First-principles data

| Crystal | System | Theory | Remark | Result |
|---|---|---|---|---|
| aluminum nitride | V_N-Y_Al complex, charge -1, spin 1, about Cs symmetry, nucleus: Al with 4 N at 1.86 to 1.90 Å, 5.32 Å from the atom with the most spin, mean of 2 alike | HSE | the ground state is unsure | quadrupole coupling eQVzz/h of ²⁷Al 2.29 MHz; field-gradient asymmetry η 0.87; net spin on the atom (in its Voronoi cell) 0.011 electrons; net s spin on the atom (in its PAW sphere) 0.004 electrons; net p spin on the atom (in its PAW sphere) 0.004 electrons; net d spin on the atom (in its PAW sphere) 0.001 electrons |
| alpha-alumina | Si_Al-Ge_Al complex, charge +1, spin 1/2, about C1 symmetry, nucleus: Al with 6 O at 1.84 to 2.00 Å, 3.43 Å from the atom with the most spin | DD-PBE0 on HSE06 geometries | this charge is never the stable one | quadrupole coupling eQVzz/h of ²⁷Al -3.47 MHz; net spin on the atom (in its Voronoi cell) 0.003 electrons |